Calculated properties

At the DFT (PBEsol) level, orthorhombic ZrPN3 [Amm2, #38] shows a m_e* of 0.57 m_0. At the DFT (PBEsol) level, rhombohedral Na3LiI4 [R-3m, #166] shows a m_e* of 0.27 m_0. According to SCAN, rhombohedral calcium carbodiimide [R-3m, #166] (-2.4% uniaxial strain along [11-20]) has a m_e* of 0.59 m_0. According to DFT-LDA, Zn2GaAl3O8 [Cm] (+2% uniaxial strain along [010]) has a m_e* of 0.30 m_0.